r2SCAN ΔSCF on r2SCAN+rVV10 geometries predicts that a surface Al atom (bonded to 5 O, and to N of the adsorbate; 1.8 Å below the adsorbate-free surface's top heavy atom) beside intact adsorbed SiH(NMe2)3 on non-crystalline Al2O3 carrying 7.2 OH per nm² of surface (coverage = 0.90/nm2) (remark: its lab check passed, but had no case like this; one small patch, and a learned potential made the glass; the surface is metastable, as it has a lower form) has a ΔE_B(Al 2p3/2) relative to the substrate line of 0.64 eV, an Al 2p3/2 BE shift from the substrate line (initial-state part only) of 0.68 eV and an Al 2p3/2 final-state shift vs. the substrate line of -0.04 eV.